Task: estimate the r²SCAN with HSE06 band edges result for zirconium substituting for hafnium (Zr_Hf) in HfS₂ (Fd3̄m) (growth conditions giving the lowest defect formation energy).
Answer: E_form (EF at midgap) 0.11 eV

Task: estimate the r²SCAN with HSE06 band edges result for lanthanum substituting for strontium (La_Sr) in SrGaTaO₅ (C2/c) (growth conditions giving the lowest defect formation energy) (remark: further charges may be stable).
Answer: E_form (EF at midgap) -0.96 eV

Task: estimate the r2SCAN meta-GGA result for the vacancy–titanium complex (V_Hf–Ti_Hf) in baddeleyite-type HfO₂ (remark: the host may rearrange around Ti_Hf–v_Hf(-1); Ti_Hf–v_Hf can rearrange into a lower defect; the host may rearrange around v_Hf(-1)).
Answer: E_bind for Ti_Hf⁰ + V_Hf¹⁻ → (Ti_Hf-V_Hf)¹⁻ (positive if bound) 0.42 eV

Q: What does r2SCAN meta-GGA give for the nitrogen–calcium complex (N_O–Ca_Al) in α-Al₂O₃ (R3̄c) (remark: the host may rearrange around Ca_Al–N_O(+2))?
A: The E_bind for Ca_Al⁰ + N_O²⁺ → (Ca_Al-N_O)²⁺ (positive if bound) is 2.66 eV.

Q: What does r2SCAN meta-GGA give for the (101) Y₂Ni₂Ga surface (Immm) (terminated by Ga over Y and, on the other side, terminated by Y over 2 Ni)?
A: The average surface energy is 1.55 J/m2 and the mean surface stress (fxx + fyy)/2 (tension positive) is 1.4 N/m.

Task: estimate the r²SCAN+rVV10 with HSE06 band edges result for interstitial lithium (Liᵢ) in 1T-HfSe₂ (P3̄m1) (growth conditions giving the lowest defect formation energy).
Answer: E_form (EF at midgap) -0.46 eV

Q: What does r2SCAN meta-GGA give for the (100) Li₃Ga(BO₃)₂ surface (P1̄) (terminated by O over Li₂B, O and O, from the bulk band edges)?
A: The E_vac − E_CBM is 1.42 eV.

Task: estimate the r2SCAN meta-GGA result for the (001) surface of Y3Mg2Ir2PtZn (Amm2) (ending in half a plane of Zn over 2 Mg).
Answer: E_vac − EF 3.68 eV

Q: What does r²SCAN+U give for the (01-12) surface of HfTiF6 (R-3m) (ending in F over HfTiF4)?
A: The offset of the empty surface band minimum below the bulk CBM is 0.37 eV and the mean in-plane tensile surface stress is 0.6 N/m.

Q: What does r²SCAN+U give for VO₂(M1)?
A: The hull distance is 9 meV atom⁻¹ and the crystal density is 4.64 g cm⁻³.
In experiments on it, the density is 4.65 g/cm³.

Q: What does r2SCAN meta-GGA give for the (100) ZrNiBi surface (F4̄3m) (terminated by half a plane of Ni over ZrBi)?
A: The surface relaxation Δz of the outer Ni atoms (relative to the slab center, outward positive) is -0.51 Å.

Task: estimate the r2SCAN meta-GGA result for BaCuSF (P4/nmm).
Answer: hull distance 0.0 meV atom⁻¹, cohesive energy 4.72 eV per atom and crystal density 5.51 g cm⁻³

Task: estimate the r²SCAN+rVV10 with HSE06 band edges result for Sn on In's site in In2AlAs3 (I-4m2).
Answer: (1+/0) thermodynamic transition level above the valence band edge 1.11 eV and (1+/0) thermodynamic transition level below the conduction band edge 0.01 eV

Q: What does r²SCAN with HSE06 band edges give for carbon substituting for nitrogen (C_N) in cubic AlN (F4̄3m)?
A: The unpaired-electron count n_unp at a net charge of +2 is 3, the unpaired-electron count n_unp at a net charge of +1 is 2, the unpaired-electron count n_unp at a net charge of 0 is 1 and the unpaired-electron count n_unp at a net charge of -1 is 0.00.

Q: What does HSE06 hybrid DFT give for N on O's site next to a vacancy of O in monoclinic ZrO2 (P21/c) (remark: N_O–v_O(+6) may not be converged)?
A: The metastable (6+/5+) thermodynamic transition level above the valence band edge is 1.35 eV and the metastable (6+/5+) thermodynamic transition level below the conduction band edge is 3.86 eV.

Q: What does r²SCAN+rVV10 with HSE06 band edges give for F on Te's site in HgTe (P3221) (in the growth that favours it most)?
A: The E_form (EF at midgap) is 0.71 eV.